First-principles data

The reaction [C2F3O2]* + HfCl4 → Cl* + [C2F3O2]HfCl3* at a full inhibitor layer of CF3COOH (bound by CF3COOH + OH* → C2O2F3* + H2O; 4.2 per nm²), less one molecule per cell, on OH-terminated amorphous HfO2 (6.7 OH nm⁻²) (surface cell area 1.19 nm²) was studied in optB88-vdW//r²SCAN+rVV10 (remark: not checked against measurements; one patch of a glass that a learned potential made), where its adsorbed-product state energy with respect to the isolated reactants equals -0.54 eV.

Within optB88-vdW//r²SCAN+rVV10, the reaction [C4H3S]* + MoO2Cl2 → Cl* + [C4H3S]MoO2Cl* at a full inhibitor layer of thiophene (bound by thiophene → C4H3S* + ½ H2; 3.9 per nm²) on pristine TiN(100) (surface cell area 1.78 nm²) (remark: not checked against measurements; its electronic state is in doubt; other bonds change too) is found to have an adsorbed-product state energy with respect to the isolated reactants of -2.07 eV.

the elementary step SiF3I* + * → SiF2I* + F* on TaSi2(10-12) with Si termination was studied in r²SCAN+rVV10//rev-vdW-DF2 (remark: not checked against measurements), where its ΔE of reaction with adsorbates at infinite separation equals -0.51 eV.

the reaction MoCp2Cl2* + Al* → MoCp2Cl* + AlCl* on Mo(110) was studied in rev-vdW-DF2 (remark: this method puts whole depositions too far uphill), where its ΔE of reaction with adsorbates at infinite separation equals -2.93 eV.

the reaction OH* → H* + O* on Al-terminated γ-TiAl(110) was studied in r²SCAN+rVV10//rev-vdW-DF2 (remark: not checked against measurements; the slab's lower magnetic state isn't used), where its ΔE of reaction with adsorbates at infinite separation equals -1.39 eV.

Within ωB97M-V//r²SCAN+rVV10, the reaction O-H* + Ru(tmm)(CO)3 → O-Ru(CO)3(tmm·H)* (Ru(tmm)(CO)3 = tricarbonyl(trimethylenemethane)ruthenium) at a full inhibitor layer of 1,2,4-triazole (bound by triazole + OH* → C2H2N3* + H2O; 3.4 per nm²) on OH-terminated amorphous SiO2 (4.1 OH nm⁻²) (surface cell area 1.45 nm²) (remark: not checked against measurements; one patch of a glass that a learned potential made; the slab has a lower form) is found to have an adsorbed-product state energy with respect to the isolated reactants of 1.37 eV.

Within RPBE//rev-vdW-DF2, CCHCHCHCC* → CHCHCHCC* + C* on the Mo/N-terminated β-Mo2N(001) surface (remark: not checked against measurements) is found to have a ΔE of reaction with adsorbates at infinite separation of -0.43 eV.

Within r²SCAN+rVV10//rev-vdW-DF2, the reaction CH3N(C)CH2CNCH2* + O* → CH3N(C)CH2CNCH* + OH* on Ni(111) (remark: not checked against measurements) is found to have a ΔE of reaction with adsorbates at infinite separation of -0.12 eV.

The reaction C2H5* → H* + C2H4(g) (β-hydride elimination; the group's β H atom goes to a surface Ga atom that is two bonds from its site) at two bonded surface atoms (Ga-C2H5 and N-H) on otherwise clean GaN(10-10) (1.32 nm² cell) was studied in rev-vdW-DF2//r²SCAN+rVV10 (remark: not checked against measurements), where its ΔE_rxn (separated products) equals 2.07 eV, its ΔEr to the adsorbed product state, prior to desorption equals 1.30 eV and its desorption energy of the gas-phase product equals 0.78 eV.

Within RPBE//rev-vdW-DF2, CHCHCCH2O(ads) → CCHCCH2O(ads) + H(ads) on the Ru(10-11) surface (remark: not checked against measurements) is found to have a ΔE of reaction with adsorbates at infinite separation of -0.06 eV.

Within RPBE//rev-vdW-DF2, the reaction AlCpCl2* → AlCpCl* + Cl* on Al-terminated θ-CuAl2(001) (remark: this method puts whole depositions too far uphill) is found to have a ΔE of reaction with adsorbates at infinite separation of -0.01 eV.

Within r²SCAN+rVV10//rev-vdW-DF2, the surface reaction NH3* → NH2* + H* on the (111) face of iridium at an initial methylcyclopentadienyl (MeCp) coverage of 1.2 nm⁻² (supercell area of 1.61 nm²) (remark: not checked against measurements) is found to have a ΔE of reaction with adsorbates at infinite separation of 0.31 eV.